We ran scalar-relativistic CCSD(T) on an isolated neutral Se–Pd atom pair (lowest state found, impact parameter b = 0, vs. Ecm) (remark: not checked against measurements) and found that its r_min(E = 1000 eV) is 0.640 Å and its r_min(E = 3000 eV) is 0.4609 Å. When an isolated pair of neutral Li and S atoms (lowest electronic state found, head-on collision, by centre-of-mass energy) is calculated with scalar-relativistic Hartree-Fock (remark: not checked against measurements), the r_min(E = 1 eV) is 1.525 Å, the r_min(E = 3 eV) is 1.401 Å, the r_min(E = 10 eV) is 1.165 Å, the r_min(E = 30 eV) is 0.864 Å, the r_min(E = 100 eV) is 0.589 Å and the r_min(E = 300 eV) is 0.3999 Å. When an isolated pair of neutral Kr and Mo atoms (lowest electronic state found, head-on collision, by centre-of-mass energy) is calculated with scalar-relativistic PBE0 (remark: not checked against measurements), the r_min(E = 1000 eV) is 0.640 Å and the r_min(E = 3000 eV) is 0.4602 Å. We ran scalar-relativistic LDA on an isolated pair of neutral Br and I atoms (lowest electronic state found, head-on collision, by centre-of-mass energy) (remark: not checked against measurements) and found that its r_min(E = 1 eV) is 1.941 Å, its r_min(E = 3 eV) is 1.867 Å, its r_min(E = 10 eV) is 1.707 Å, its r_min(E = 30 eV) is 1.491 Å, its r_min(E = 100 eV) is 1.201 Å and its r_min(E = 300 eV) is 0.933 Å. We ran scalar-relativistic LDA on an isolated pair of neutral He and Si atoms (lowest electronic state found, head-on collision, by centre-of-mass energy) (remark: not checked against measurements) and found that its r_min(E = 1000 eV) is 0.1647 Å and its r_min(E = 3000 eV) is 0.0822 Å. When an isolated pair of neutral Ca and Sn atoms (lowest electronic state found, head-on collision, by centre-of-mass energy) is calculated with scalar-relativistic LDA (remark: not checked against measurements), the r_min(E = 1000 eV) is 0.601 Å and the r_min(E = 3000 eV) is 0.4097 Å. When an isolated neutral Mn–Tl atom pair (lowest state found, impact parameter b = 0, vs. Ecm) is calculated with scalar-relativistic r²SCAN (remark: not checked against measurements), the r_min(E = 300 eV) is 0.887 Å, the r_min(E = 1000 eV) is 0.656 Å and the r_min(E = 3000 eV) is 0.475 Å. We ran scalar-relativistic LDA on an isolated neutral Mn–Nb atom pair (lowest state found, impact parameter b = 0, vs. Ecm) (remark: not checked against measurements) and found that its r_min(E = 1000 eV) is 0.588 Å and its r_min(E = 3000 eV) is 0.4083 Å. When an isolated pair of neutral Cl and Hg atoms (lowest electronic state found, head-on collision, by centre-of-mass energy) is calculated with scalar-relativistic MP2 (remark: not checked against measurements), the r_min(E = 1000 eV) is 0.615 Å. We ran scalar-relativistic MP2 on an isolated neutral Ni–Ba atom pair (lowest state found, impact parameter b = 0, vs. Ecm) (remark: not checked against measurements; far from CCSD(T), as second order isn't enough) and found that its r_min(E = 1 eV) is 1.684 Å, its r_min(E = 3 eV) is 1.627 Å and its r_min(E = 10 eV) is 1.498 Å. We ran scalar-relativistic CCSD(T) on an isolated pair of neutral N and Fe atoms (lowest electronic state found, head-on collision, by centre-of-mass energy) (remark: not checked against measurements) and found that its r_min(E = 1000 eV) is 0.3561 Å and its r_min(E = 3000 eV) is 0.2211 Å. We ran scalar-relativistic LDA on an isolated pair of neutral Hf and Ta atoms (lowest electronic state found, head-on collision, by centre-of-mass energy) (remark: not checked against measurements; lacks spin-orbit coupling, which matters here) and found that its r_min(E = 1 eV) is 1.736 Å, its r_min(E = 3 eV) is 1.688 Å, its r_min(E = 10 eV) is 1.573 Å, its r_min(E = 30 eV) is 1.405 Å and its r_min(E = 100 eV) is 1.180 Å. We ran scalar-relativistic MP2 on an isolated pair of neutral Ge and Os atoms (lowest electronic state found, head-on collision, by centre-of-mass energy) (remark: not checked against measurements; lacks spin-orbit coupling, which matters here) and found that its r_min(E = 1 eV) is 1.730 Å, its r_min(E = 3 eV) is 1.677 Å, its r_min(E = 10 eV) is 1.554 Å and its r_min(E = 100 eV) is 1.123 Å. We ran scalar-relativistic CCSD(T) on an isolated pair of neutral Mg and Zr atoms (lowest electronic state found, head-on collision, by centre-of-mass energy) (remark: not checked against measurements; less sure, as one determinant describes the pair poorly) and found that its r_min(E = 1 eV) is 2.349 Å. We ran scalar-relativistic r²SCAN on an isolated pair of neutral S and Xe atoms (lowest electronic state found, head-on collision, by centre-of-mass energy) (remark: not checked against measurements) and found that its r_min(E = 1 eV) is 2.159 Å, its r_min(E = 3 eV) is 1.934 Å, its r_min(E = 10 eV) is 1.685 Å, its r_min(E = 30 eV) is 1.437 Å, its r_min(E = 100 eV) is 1.135 Å and its r_min(E = 300 eV) is 0.843 Å. When an isolated pair of neutral Si and Sr atoms (lowest electronic state found, head-on collision, by centre-of-mass energy) is calculated with scalar-relativistic CCSD(T) (remark: not checked against measurements), the r_min(E = 1000 eV) is 0.515 Å and the r_min(E = 3000 eV) is 0.3379 Å. When an isolated neutral C–Se atom pair (lowest state found, impact parameter b = 0, vs. Ecm) is calculated with scalar-relativistic CCSD(T) (remark: not checked against measurements), the r_min(E = 1000 eV) is 0.376 Å and the r_min(E = 3000 eV) is 0.2298 Å. We ran scalar-relativistic LDA on an isolated neutral Pd–Cd atom pair (lowest state found, impact parameter b = 0, vs. Ecm) (remark: not checked against measurements) and found that its r_min(E = 1 eV) is 1.965 Å, its r_min(E = 3 eV) is 1.867 Å, its r_min(E = 10 eV) is 1.687 Å, its r_min(E = 30 eV) is 1.472 Å, its r_min(E = 100 eV) is 1.202 Å and its r_min(E = 300 eV) is 0.947 Å. When an isolated neutral B–Ag atom pair (lowest state found, impact parameter b = 0, vs. Ecm) is calculated with scalar-relativistic PBE0 (remark: not checked against measurements), the r_min(E = 1 eV) is 1.530 Å, the r_min(E = 3 eV) is 1.427 Å, the r_min(E = 10 eV) is 1.239 Å, the r_min(E = 30 eV) is 1.026 Å, the r_min(E = 100 eV) is 0.796 Å and the r_min(E = 300 eV) is 0.597 Å. When an isolated pair of neutral He and Sr atoms (lowest electronic state found, head-on collision, by centre-of-mass energy) is calculated with scalar-relativistic MP2 (remark: not checked against measurements), the r_min(E = 1 eV) is 2.013 Å, the r_min(E = 3 eV) is 1.624 Å, the r_min(E = 10 eV) is 1.271 Å, the r_min(E = 30 eV) is 0.952 Å, the r_min(E = 100 eV) is 0.647 Å and the r_min(E = 300 eV) is 0.4363 Å. When an isolated neutral Na–Fe atom pair (lowest state found, impact parameter b = 0, vs. Ecm) is calculated with scalar-relativistic Hartree-Fock (remark: not checked against measurements), the r_min(E = 1 eV) is 2.396 Å, the r_min(E = 3 eV) is 1.953 Å, the r_min(E = 10 eV) is 1.466 Å, the r_min(E = 30 eV) is 1.156 Å, the r_min(E = 100 eV) is 0.871 Å and the r_min(E = 300 eV) is 0.618 Å. When an isolated neutral Os–Pt atom pair (lowest state found, impact parameter b = 0, vs. Ecm) is calculated with scalar-relativistic MP2 (remark: not checked against measurements; lacks spin-orbit coupling, which matters here; less sure, as one determinant describes the pair poorly), the r_min(E = 1 eV) is 1.818 Å. When an isolated neutral Co–Pd atom pair (lowest state found, impact parameter b = 0, vs. Ecm) is calculated with scalar-relativistic LDA (remark: not checked against measurements), the r_min(E = 1000 eV) is 0.604 Å and the r_min(E = 3000 eV) is 0.4304 Å. We ran scalar-relativistic LDA on an isolated neutral Fe–Hf atom pair (lowest state found, impact parameter b = 0, vs. Ecm) (remark: not checked against measurements; lacks spin-orbit coupling, which matters here) and found that its r_min(E = 1 eV) is 1.474 Å, its r_min(E = 3 eV) is 1.439 Å, its r_min(E = 10 eV) is 1.352 Å, its r_min(E = 30 eV) is 1.218 Å and its r_min(E = 100 eV) is 1.022 Å.